Calculations on ZrIrGe (Pnma) with DFT (r2SCAN) yield an E_form of -0.97 eV/atom.